Simulation summary

At the r2SCAN meta-GGA level, Ga_Si in hexagonal Ti2CSi (P63/mmc, no. 194) (on 1 of 8 sublattice sites) shows a cell length a of 3.051 angstrom, a unit cell dimension c of 12.86 angstrom, an average distance from the dopant site to its 6 nearest neighbors of 2.730 angstrom and a ΔV_atom/V_atom of 0.688 %.
At the r2SCAN meta-GGA level, PbFCl-type CaHCl (P4/nmm, no. 129) shows a cell length a of 3.807 angstrom and a unit cell dimension c of 6.912 angstrom. When CaHCl (P4/nmm) is measured, a = 3.851, c = 6.861 Å (PbFCl type).
According to r2SCAN meta-GGA, Pb_Ga in cubic ZrNi4Ga (F-43m, no. 216) (on 1 of 4 sublattice sites) has a cell length a of 6.784 angstrom, an average distance from the dopant site to its 16 nearest neighbors of 2.891 angstrom and a ΔV_atom/V_atom of 2.397 %.
At the HSE06 hybrid DFT level, Zn_V in orthorhombic InVO4 (Cmcm, no. 63) (on 1 of 6 sublattice sites) shows a cell length a of 5.770 angstrom, a b of 8.558 angstrom, a unit cell dimension c of 6.667 angstrom, an average distance from the dopant site to its 4 nearest neighbors of 1.892 angstrom and a ΔV_atom/V_atom of 0.709 %.
According to r2SCAN+D3(BJ), Au_Ta in 2H-TaSe2 (on 1 of 8 sublattice sites) has a cell length a of 3.444 angstrom, a unit cell dimension c of 13.06 angstrom, an average distance from the dopant site to its 6 nearest neighbors of 2.709 angstrom and a ΔV_atom/V_atom of 0.517 %.
At the r2SCAN meta-GGA level, Li_Ga in Ta2GaC MAX phase (P63/mmc, no. 194) (on 1 of 8 sublattice sites) shows a cell length a of 3.101 angstrom, a unit cell dimension c of 13.65 angstrom, an average distance from the dopant site to its 12 nearest neighbors of 2.971 angstrom and a ΔV_atom/V_atom of 0.278 %.
At the r2SCAN meta-GGA level, Rh_Cu (next to 6 Ag and 6 Cu) in rhombohedral Ag3Cu2Al2 (R3m, no. 160) (on 1 of 8 sublattice sites) shows a cell length a of 2.827 angstrom, a unit cell dimension c of 46.13 angstrom, an average distance from the dopant site to its 12 nearest neighbors of 2.792 angstrom and a ΔV_atom/V_atom of 0.274 %.
At the r2SCAN+rVV10 level, TaMn2S6 (C2/m) shows a cell length a of 12.95 angstrom, a b of 3.369 angstrom, a unit cell dimension c of 8.115 angstrom, a density of 4.764 g cm⁻³, a ⟨d_NN⟩ of 2.354 angstrom and an angle between the a and c axes of the conventional cell of 107.9 °.
At the r2SCAN meta-GGA level, Cl substituting for O in Ag5Pb2O6 (P-31m) (1 in 12) shows a cell length a of 6.119 angstrom, a unit cell dimension c of 6.532 angstrom, an average distance from the dopant site to its 4 nearest neighbors of 2.764 angstrom and a ΔV_atom/V_atom of 6.184 %.
According to r2SCAN meta-GGA, Pb substituting for Bi (3-fold site) in Bi2OS2 (Cmc21) (1 in 12) has a cell length a of 3.933 angstrom, a b of 15.29 angstrom, a unit cell dimension c of 7.526 angstrom, an average distance from the dopant site to its nearest neighbor of 2.414 angstrom and a ΔV_atom/V_atom of -0.409 %.
According to GGA-PBEsol, orthorhombic Sb2SeTe2 (Pnma, no. 62) has a cell length a of 9.903 angstrom, a b of 5.963 angstrom and a unit cell dimension c of 11.21 angstrom.
At the r2SCAN meta-GGA level, monoclinic AuCuIn2Te4 (C2, no. 5) shows a cell length a of 8.953 angstrom, a b of 12.68 angstrom, a unit cell dimension c of 6.330 angstrom, a density of 6.540 g cm⁻³, a ⟨d_NN⟩ of 2.665 angstrom and a mean interatomic distance between indium and its 4 nearest neighbouring atoms of 2.830 angstrom.
At the r2SCAN meta-GGA level, NaLaSn2O6 (P4/mmm) shows a cell length a of 4.025 angstrom, a unit cell dimension c of 8.161 angstrom, a density of 6.220 g cm⁻³, a ⟨d_NN⟩ of 2.175 angstrom and a mean interatomic distance between sodium and its 12 nearest neighbouring atoms of 2.974 angstrom.
At the r2SCAN+D3(BJ) level, monoclinic TaSn2S6 (C2/m, no. 12) shows a cell length a of 19.34 angstrom, a b of 3.550 angstrom, a unit cell dimension c of 5.860 angstrom, a density of 5.042 g cm⁻³, a ⟨d_NN⟩ of 2.500 angstrom and an angle between the a and c axes of the conventional cell of 90.80 °.
At the HSE06 hybrid DFT level, Se substituting for I (5-fold site) in Li2MgI4 (Cmmm) (1 in 16) shows a cell length a of 8.490 angstrom, a b of 12.08 angstrom, a unit cell dimension c of 4.182 angstrom, an average distance from the dopant site to its 5 nearest neighbors of 2.784 angstrom and a ΔV_atom/V_atom of -0.772 %.
At the r2SCAN+rVV10 level, substitutional vanadium on the Mo site in tetragonal Cu2MoSe4 (I-42m, no. 121) (on 1 of 5 sublattice sites) shows a cell length a of 5.498 angstrom, a unit cell dimension c of 10.67 angstrom, an average distance from the dopant site to its 4 nearest neighbors of 2.306 angstrom and a ΔV_atom/V_atom of -0.703 %.
At the r2SCAN meta-GGA level, Ti2MoCo (P4/mmm) shows a cell length a of 4.328 angstrom and a unit cell dimension c of 3.076 angstrom.
According to HSE06 hybrid DFT, Ga substituting for Ag in AgAlTe2 (I-42d) (1 in 8) has a cell length a of 6.466 angstrom, a unit cell dimension c of 12.03 angstrom, an average distance from the dopant site to its 4 nearest neighbors of 3.011 angstrom and a ΔV_atom/V_atom of 1.969 %.
According to r2SCAN meta-GGA, monoclinic GeCu2O4 (C2/c, no. 15) has a cell length a of 7.879 angstrom, a b of 7.879 angstrom and a unit cell dimension c of 6.276 angstrom.
At the r2SCAN meta-GGA level, Pt_Ir (5-fold site) in orthorhombic LaIr2SnGe (Cmme, no. 67) (on 1 of 12 sublattice sites) shows a cell length a of 6.271 angstrom, a b of 6.255 angstrom, a unit cell dimension c of 10.45 angstrom, an average distance from the dopant site to its 5 nearest neighbors of 2.568 angstrom and a ΔV_atom/V_atom of 0.262 %.
At the r2SCAN meta-GGA level, Si substituting for As in In3AlAsSb3 (P3m1) (1 in 4) shows a cell length a of 4.443 angstrom, a unit cell dimension c of 14.89 angstrom, an average distance from the dopant site to its 4 nearest neighbors of 2.569 angstrom and a ΔV_atom/V_atom of -0.556 %.
According to r2SCAN meta-GGA, Cu substituting for Co in CoNiSi4 (Pmmn) (1 in 4) has a cell length a of 3.790 angstrom, a b of 5.363 angstrom, a unit cell dimension c of 7.567 angstrom, an average distance from the dopant site to its 8 nearest neighbors of 2.369 angstrom and a ΔV_atom/V_atom of 1.446 %.
According to r2SCAN meta-GGA, VMoP2 (P-3m1) has a cell length a of 3.174 angstrom, a unit cell dimension c of 6.331 angstrom, a density of 6.276 g cm⁻³, a ⟨d_NN⟩ of 2.403 angstrom and a shortest nearest-neighbor distance of 2.384 angstrom.
According to GGA-PBEsol, Bi substituting for Sb in TiMn2Sb (Fm-3m) (1 in 8) has a cell length a of 6.010 angstrom, an average distance from the dopant site to its 8 nearest neighbors of 2.638 angstrom and a ΔV_atom/V_atom of 0.777 %.
According to r2SCAN meta-GGA, Sn_Ga in tetragonal NbRhCoGa (I-4m2, no. 119) (20% Sn substitution) has a cell length a of 3.956 angstrom, a unit cell dimension c of 7.206 angstrom, an average distance from the dopant site to its 12 nearest neighbors of 2.769 angstrom and a ΔV_atom/V_atom of 2.252 %.
At the r2SCAN meta-GGA level, Co_Pd in full-Heusler TiPd2Sn (on 1 of 16 sublattice sites) shows a cell length a of 6.404 angstrom, an average distance from the dopant site to its 8 nearest neighbors of 2.596 angstrom and a ΔV_atom/V_atom of -0.681 %.
At the r2SCAN meta-GGA level, Pd2Au2AgCu2 (C2/m) shows a cell length a of 8.872 angstrom, a b of 4.001 angstrom and a unit cell dimension c of 5.955 angstrom.
According to r2SCAN meta-GGA, Sb_Se in hexagonal NaSe (P63/mmc, no. 194) (on 1 of 16 sublattice sites) has a cell length a of 4.678 angstrom, a unit cell dimension c of 10.85 angstrom, an average distance from the dopant site to its nearest neighbor of 2.619 angstrom and a ΔV_atom/V_atom of 1.669 %.
According to r2SCAN meta-GGA, Hf6CN5 (Cmmm) has a cell length a of 4.541 angstrom, a b of 13.66 angstrom, a unit cell dimension c of 4.541 angstrom, a density of 13.59 g cm⁻³, a ⟨d_NN⟩ of 2.254 angstrom and a shortest nearest-neighbor distance of 2.233 angstrom.
According to r2SCAN meta-GGA, tetragonal YIr4Ge6 (I-42m, no. 121) has a cell length a of 6.605 angstrom and a unit cell dimension c of 8.957 angstrom.
According to r2SCAN meta-GGA, rhombohedral InBiS2 (R-3m, no. 166) has a cell length a of 3.753 angstrom, a unit cell dimension c of 25.35 angstrom, a density of 6.250 g cm⁻³, a ⟨d_NN⟩ of 2.650 angstrom and a mean interatomic distance between bismuth and its 2 nearest neighbouring atoms of 2.770 angstrom.
According to r2SCAN meta-GGA, Zr substituting for Hf in TlCuHfS3 (Cmcm) (1 in 6) has a cell length a of 3.709 angstrom, a b of 14.24 angstrom, a unit cell dimension c of 9.768 angstrom, an average distance from the dopant site to its 6 nearest neighbors of 2.597 angstrom and a ΔV_atom/V_atom of 0.196 %.